Calculated properties

| crystal | symmetry | system | functional | remark | result |
|---|---|---|---|---|---|
| monoclinic HfO<sub>2</sub> | - | iron-on-hafnium substitution, spin-polarized, total moment 5 μB at charge state +1 and 4 μB at charge state 0 | HSE06 | the spin is unsure | transition level above valence band (+1/0) 0.64 eV; transition level below conduction band (+1/0) 5.08 eV |
| 3C-SiC | - | phosphorus-on-silicon substitution paired with a hydrogen interstitial defect, lowest-energy configuration for each charge state | r2SCAN | the pair may not be bound; not checked against measurements | transition level above valence band (+2/0) 0.92 eV; pressure coefficient of the transition level's height above the valence band (+2/0) -2 meV/GPa; pressure coefficient of the transition level's depth below the conduction band (+2/0) -1 meV/GPa |
| monoclinic ZrO<sub>2</sub> | - | cobalt interstitial defect | r2SCAN with HSE06 band edges | a lower state may be missing; less sure for a partly filled d or f shell; the host's gap may be too narrow | transition level above valence band (0/-1) 4.42 eV; transition level below conduction band (0/-1) 0.79 eV |
| beta-Si<sub>3</sub>N<sub>4</sub> | - | vanadium-on-silicon substitution | r2SCAN with HSE06 band edges | less sure for a partly filled d or f shell; the host's gap may be too narrow; this method missed its lab check | transition level above valence band (+1/0) 1.61 eV; transition level below conduction band (+1/0) 4.15 eV; transition level above valence band (0/-1) 3.04 eV; transition level below conduction band (0/-1) 2.72 eV; transition level above valence band (-1/-2) 5.23 eV; transition level below conduction band (-1/-2) 0.54 eV |
| 2H-WSe<sub>2</sub> | No. 194 | rhenium-on-tungsten substitution | DD-RSH-CAM | spin-orbit coupling matters here, and is left out; less sure for a partly filled d or f shell; a charge may not be stable | transition level above valence band (0/-1) 1.44 eV; transition level below conduction band (0/-1) 0.07 eV |